Within DFT-r2SCAN, Cu1 Ga2 Li1 Se4 in I-4, no. 82 (-0.75% uniaxial strain parallel to [110]) is found to have a calculated minimum direct band gap of 1.381 eV. Within DFT (LDA), zinc silicon phosphide (ZnSiP2) in P-4m2, no. 115 is found to have a calculated minimum direct band gap of 0.725 eV. In the lab, ZnSiP2 (chalcopyrite, I-42d) shows a smallest direct gap of 2.96 eV (298 K, at Gamma). Ga1 Mg1 Se2 Te2 Tl1 in C2, no. 5 (+4.5% shear deformation between [001] and [010]) was studied in DFT-HSE06, where its calculated minimum direct band gap equals 1.274 eV, its strain energy per atom equals 3.751 meV atom⁻¹ and its τ_shear equals 0.865 GPa. Ge1 In1 S1 Sb1 in P3m1, no. 156 (lattice parameters set to InGeAsS values) was studied in LDA (VWN) (remark: doubtful: the gap is so narrow that the bands may be crossed or inverted), where its calculated minimum direct band gap equals 0.336 eV. Within RS-DDH, Hf1 Pt1 Si1 in F-43m, no. 216 (pressurized to 5 GPa) is found to have a calculated minimum direct band gap of 2.546 eV. ordered RbAgSe0.5Te0.5 in P-6m2, no. 187 was studied in DFT-HSE06, where its calculated minimum direct band gap equals 0.748 eV and its hole effective mass mh* harmonically averaged over directions equals 0.226 m_0. Cd1 Hg1 Se3 Zn1 in Imm2, no. 44 was studied in RS-DDH, where its calculated minimum direct band gap equals 0.963 eV. dicalcium stannide (Ca2Sn) in Fm-3m, no. 225 (lattice parameters set to Ca2Ge values) was studied in DFT-HSE06, where its calculated minimum direct band gap equals 1.034 eV. As measured, unstrained Ca2Sn (PbCl2 type, Pnma) has a band gap of 0.9 eV.